Computed values

Ag2CuIn in #123 by PET-OMAD-S (machine-learned potential) => volume 16.4 Å³/atom
MgCoMn3O8 in #186 by r²SCAN0 (remark: not the ground state) => largest spin moment on one atom 2.773 μB
RbKAuP in #40 by r2SCAN meta-GGA => lowest optical phonon at the zone centre (negative if imaginary) 45.31 cm⁻¹
CaAgI5Br in #1, in the SrAgI5Br lattice by HSE06 hybrid DFT => theoretical band gap 0.00 eV
HfTeSe in #12 by HSEsol => theoretical smallest direct gap 0.534 eV
Zr3IrNi2Zn3 in #189 by WC => density of states within about 0.2 eV of the Fermi level 0.729 states/eV per atom
YNi2SiP in Fmm2 by DFT (PBEsol) => density of states within about 0.4 eV of the Fermi level 0.488 states/eV per atom
InAlBP3 in #31 by r2SCAN meta-GGA => volume 18.7 Å³/atom
Na2BaSnCl6 in #146 by HSE06 hybrid DFT => formation energy -1.89 eV/atom
AgAuCuSbSe4 in #16 by PET-MAD-S 1.6 (machine-learned potential) => lowest optical phonon at the zone centre (negative if imaginary) -61.78 cm⁻¹
HfNbBN in R3m by MACE-MPA-0 (machine-learned potential) (remark: without LO-TO splitting) => highest zone-center phonon 525 cm-1
IrNiSi2 in #25 by DFT (PBEsol) => formation energy -0.59 eV/atom
In3GaAl2As6 in #25, in the In3GaAl2Sb6 lattice by SOGGA11-X => theoretical band gap 0.57 eV
LaAlSe2 in #31 by DFT (PBEsol) (remark: doubtful) => mean electronic relative permittivity 14.22, long-wavelength refractive index (mean over directions) 3.771
Mg2Rh in #164 by DFT (PBEsol) => formation energy -0.31 eV/atom
Cd2HfO4 in #12 by PBEsol+U => theoretical smallest direct gap 1.742 eV
GdSc3In2N6 in #156 by PBEsol+SOC => largest spin moment on one atom 6.722 μB, largest orbital moment on one atom, in size 0.016 μB
Sr2ScO3Cl in #129 by r²SCAN+D3(BJ)-ATM => electron effective mass 0.52 m_e
CuAl in #221 by PET-OMat-S (machine-learned potential) (remark: without LO-TO splitting) => highest zone-center phonon 247 cm-1
Bi3SbO2Se4 in #8 by DFT (PBEsol) (remark: doubtful) => static dielectric constant 61.4
cobalt monoboride (CoB) in #62, applied [001]–[010] shear of +3% by HISS (remark: without LO-TO splitting) => highest zone-center phonon 751 cm-1
Ba4AsP11 in #1 by DFT (PBEsol) => transverse speed of sound in a polycrystal 2.443 km/s, elastic Debye temperature 278.4 K
MgCdZnO3 in #44 by PET-MAD-S 1.6 (machine-learned potential) => lowest optical phonon at the zone centre (negative if imaginary) 85.65 cm⁻¹, mean lattice thermal conductivity at 300 K 21.59 W/(m K), mean lattice thermal conductivity at 300 K with a single isotope of each element 22.96 W/(m K)
gold(III) oxide chloride (AuOCl) in #2 by rVV10 => lowest optical phonon at the zone centre (negative if imaginary) 88.99 cm⁻¹
MnW2Co3Pt3Ni3 in #2 by MACE-MPA-0 (machine-learned potential) => volume 13.1 Å³/atom
Re5S6Se4 in #8 by HSE06+D3(BJ) (remark: doubtful: it includes the strain energy of another functional's geometry) => formation energy -0.39 eV/atom
Ta2Co3Ru3 in #69 by SevenNet-0 (machine-learned potential) => formation energy -0.18 eV/atom
indium(III) nitride (InN), ε_[11-20] = -1.6%, uniaxial by vdW-DF2 => energy relative to the unstrained cell 1.987 meV/atom, uniaxial stress, positive in tension -2.252 GPa
barium aluminum niobate (Ba2AlNbO6) in #225, under uniaxial strain of +2.4% in the [111] direction, other dimensions fixed by HSE06 hybrid DFT => theoretical smallest direct gap 4.391 eV
LaZrAs in #129 by PET-MAD-S 1.6 (machine-learned potential) => lowest optical phonon at the zone centre (negative if imaginary) 77.48 cm⁻¹
cobalt phosphosulphide (CoPS) in #31, under uniaxial strain of +2% in the [100] direction, other dimensions fixed by DFT (PBEsol) (remark: without LO-TO splitting) => highest zone-center phonon 453 cm-1
FePt2In in #123 by HSE06 hybrid DFT (remark: not the ground state) => formation energy -0.52 eV/atom